1. clean monoclinic HfO2(-111) surface, band of the Si-O stretch of O bonded to two Hf and Si (mixed with the symmetric N-C stretch of CH3 bonded to N; one mode per cell) at the reacting site after the step SiMe2(NMe2)2 → SiMe2(NMe2)* + NMe2*, simulation cell of 1.3 nm²: r²SCAN+rVV10 (remark: such values missed their lab check in r2SCAN+rVV10; the product may have lower forms) band position (harmonic approximation) 972 cm⁻¹
2. gaseous ZnH(SH), name: hydrido(sulfanyl)zinc: G0W0@ωB97X-D3(BJ)//ωB97X-D3(BJ) (remark: not checked against measurements) electron binding energy of occupied level 2, numbered downward from the highest with degenerate levels taken together 10.8 eV, electron binding energy of occupied level 3, numbered downward from the highest with degenerate levels taken together 12.5 eV, electron binding energy of occupied level 4, numbered downward from the highest with degenerate levels taken together 13.9 eV, electron binding energy of occupied level 5, numbered downward from the highest with degenerate levels taken together 17.8 eV, electron binding energy of occupied level 6, numbered downward from the highest with degenerate levels taken together 17.8 eV, electron binding energy of occupied level 7, numbered downward from the highest with degenerate levels taken together 22.2 eV
3. the gas-phase dissociative ionization e⁻ + FeCpCl → FeCp⁺ + Cl + 2 e⁻: CCSD(T)//ωB97X-D3(BJ) (remark: not checked against measurements) thermochemical threshold E_th(0 K) 11.48 eV
4. TDMAZ precursor adsorbed on clean Pt(111), 0.94 intact molecules per nm²: vdW-DF2 (remark: the same calculation in r2SCAN+rVV10 missed its lab check) adsorption energy, defined as E(adsorbate/surface) − E(surface) − E(free adsorbate) -2.55 eV
5. monoclinic (P21/c) ZrO2 with Ca on 6.25% of the cation sites and Nb on 12.5% of the cation sites, stress-free, one quasi-random Zr26Nb4Ca2O64 cell: HSE06 on r²SCAN+rVV10 geometries (remark: not checked against measurements) calculated energy band gap (counting any defect levels) 4.60 eV
6. beta-Ga2O3 in C2/m, Zn on Ga's site next to interstitial Li, charge +2, spin 1, on the Ga site with 4 O at a mean 1.84 Å, about Cs symmetry, nucleus: O with 3 Ga at 1.86 to 1.99 Å, 2.43 Å from the atom with the most spin, mean of 2 alike: DFT-HSE06 Fermi contact hyperfine coupling a_iso of ¹⁷O -22.3 MHz, anisotropic ¹⁷O hyperfine coupling constant b (A∥ = a + 2b) -15.0 MHz, C_Q(¹⁷O) 2.51 MHz, EFG asymmetry parameter η 0.04, spin-up minus spin-down electron count in the atom's Voronoi cell 0.172 electrons, l = 0 projected spin population in the atom's PAW sphere 0.006 electrons
7. Al3Ti in I4/mmm, free-standing 1.02 nm diameter [100] nanowire, D022 structure, 20 atoms per repeat, as Al15Ti5: PBEsol on rescaled r²SCAN geometries (remark: functionals differ widely on its moments) density of states at the Fermi level 0.726 states/(eV atom)
8. interstitial Ga near the a-SiO2/a-InGaZnO4 interface in structure model 2, 2.3 Å deep in the amorphous SiO2 measured from interface #2, number of O bonds 4 for charge +3 e and 1 for charge +1 e: DFT-HSE06 (remark: one site in one model; a metastable level; its depth differs with its charge; this method missed its lab check; includes rebonding) configuration-coordinate difference ΔQ between the +2 and +1 charge states 22.7 amu^½ Å
9. TiSi2(C54)(001), rearranged from the bare surface, at 15.3 adsorbed N per nm², cell area 1.57 nm²: r²SCAN+rVV10 (remark: a rebuilt layer, which a real surface needn't reach) average Bader charge, before surface modification, on surface Si atoms that receive 4 added N -0.54 e, mean atoms-in-molecules (AIM) Bader charge after the modification for surface Si having 4 added N in its coordination shell 3.18 e, mean Si–Ti back-bond length before modification, for back bonds that stay intact, surface Si bonded to 4 of the added N 2.631 angstrom, post-modification average Si–Ti back-bond distance (unbroken bonds) at surface Si sites with 4 added N 2.702 angstrom
10. the gas-phase dissociation TaCl4(hfac) → TaCl3(hfac) + Cl, hfac: hexafluoroacetylacetonato: ωB97M-V//ωB97X-D3(BJ) (remark: not checked against measurements) BDE(0 K) 3.34 eV
11. CH3CH(CH3)OH adsorbed on Mo(110) already carrying 10.7 F adatoms per square nanometre, A = 1.12 nm²: optB88-vdW//rev-vdW-DF2 (remark: the same calculation in rev-vdW-DF2 missed its lab check on clean surfaces; the layer has a lower arrangement that the search missed) energy of adsorption (negative = exothermic) -1.61 eV, ΔΔE_ads vs. clean surface (positive = weaker binding) -0.53 eV
12. amorphous La2Si2O7, one H2 molecule, at one cell's lowest site, centred 2.7 Å from the nearest atom of the undisturbed glass, closest contact H to O 2.48 Å: r²SCAN+rVV10 (remark: not checked against measurements; a learned potential made the glass) binding energy of the dissolved species in the host (free gas as zero, negative if bound) -0.12 eV, zero-point vibrational energy (ZPVE) correction to the solution energy 0.10 eV
13. the reaction CHOH* → CH* + OH* on Si-terminated HfSi(210) (axes b < c < a): r²SCAN+rVV10//rev-vdW-DF2 (remark: the same calculation in rev-vdW-DF2 missed its lab check) activation energy from the adsorbed reactant 0.25 eV
14. single Si vacancy in the near-interface region of Al2O3 on (001)-oriented Si, 8.6 Å into the Si from interface 2, the lower (001) face of Si against Al2O3, at a site bonded to 4 Si: DFT-HSE06 (remark: one site in one model; a broken-symmetry spin state) total spin moment in charge state 0 0.00 μ_B, nearest Si–Si spacing across the vacancy for q = 0 2.86 angstrom, peak single-atom spin from Hirshfeld population analysis, on Si, in the 0 charge state -0.46 μ_B
15. amorphous oxide with a metal composition of In:Ga:Zn = 3:2:1, In atom (bonded to 6 O; 3.12 Å from the defect) at an O vacancy holding one H (charge +1; as H on metal; the missing O was bonded to 2 In, 1 Ga and 1 Zn; nearest metals Ga at 1.9 Å, Zn at 2.1 Å, In at 2.3 Å, In at 2.7 Å and In at 3.2 Å): LAK on r²SCAN geometries (remark: such values missed their lab check, which had only other elements; a learned potential made the glass; the sign means little, as η is near 1) ¹¹⁵In quadrupolar coupling constant C_Q 272 MHz
16. Si2CN4 in Aea2, interstitial Cu: G0W0 from r²SCAN + r²SCAN relaxation energies (remark: a lower state may be missing; less sure for a partly filled d or f shell; the carriers may be the host's own; a charge may not be stable; the host's gap may be too narrow; not converged with the cell's size; not checked against measurements) E(−/2−) - E_VBM 5.64 eV
17. grain boundary diffusion of Ru along the Σ5 (210)[001] symmetric tilt grain boundary in fcc Ir: RPBE (remark: the same calculation in r2SCAN missed its lab check; not relaxed in its magnetic state) segregation energy from the Ir lattice interior, most stable bulk site as reference (negative = stable segregation) -0.02 eV
18. substitutional sulfur on the carbon site in the vicinity of the polar-face 4H-SiC/SiO2 interface, SiC side of interface 1 between Si-face 4H-SiC(0001) and SiO2, depth 1.2 Å, site with bonds to 4 Si: HISS (remark: one site in one model; shallow levels aren't counted) stable charge state at the VBM of 4H-SiC 2 e, q at E_F = E_CBM (4H-SiC) 0.00 e
19. cubic C (carbon) in Fd-3m, Mg_C-H_i, charge 0, Cs symmetry, local vibrational mode: the 2nd highest of 2, a bend or wag of H across its bond to C: DFT-r2SCAN (remark: may depend on the cell's size and k-points) change in harmonic vibrational frequency when carbon-13 replaces one carbon-12 atom 1.04 Å from the defect's hydrogen -14.6 cm⁻¹
20. Ga substituting for Hf near the a-HfO2/a-InGaZnO4 interface, distance to interface 2 = 5.9 Å, in a-HfO2, O coordination number 7: DFT-r2SCAN (remark: one site in one model; involves a charge at which the stack's own anions bond to each other; the same calculation in HSE06 missed its lab check) effective Hubbard correlation energy U of the defect at charge 0 -0.56 eV
21. silicon-doped GaP (F-43m) with a dopant concentration of 7.7×10²⁰ atoms/cm³ (3.12% of the phosphorus replaced), neutral dopants in a periodic supercell, undoped r2SCAN lattice parameters, without SOC: LAK on r²SCAN geometries (remark: not checked against measurements) Fermi energy measured down from the top of the valence band in the dopant-free host with as many holes and a uniform neutralizing background 0.207 eV
22. am-Ta2O5 with a surface OH concentration of 4.7 per nm², surface O atom (bonded to 2 Ta, and to Zr of the adsorbate; 1.6 Å below the adsorbate-free surface's top heavy atom) beside the adsorbed product of the step O-H* + Zr(NEtMe)4 → O-Zr(NEtMe)3* + HNEtMe, adsorbed at an areal density of 0.79/nm²: r²SCAN on r²SCAN+rVV10 geometries (remark: one small patch, and a learned potential made the glass; the surface is metastable, as it has a lower form; the product may have lower forms) Bader charge on O in the ground state -1.27 e, Bader charge on O in the core-hole state, including the charge of the hole -0.79 e
23. a Ga vacancy near the interface of Al2O3 on As-terminated In0.5Ga0.5As(001), 2.4 Å into the In0.5Ga0.5As from interface 1, the upper As-terminated (001) face of In0.5Ga0.5As against Al2O3, at a site bonded to 4 As: DFT-HSE06 (remark: one site in one model; the defect moves or rebonds away from this site; includes a wider rearrangement of the stack; not converged with the cell's size; a lower state of another sort isn't counted; this method missed its lab check) effective Hubbard correlation energy U of the defect at charge 0 -1.40 eV
24. the gas-phase reaction Cu(allyl) → Cu + allyl: CCSD(T)//PBE0-D3(BJ) (remark: not checked against measurements; the program warned about an electronic state) bond dissociation enthalpy at 298 K 189.8 kJ mol⁻¹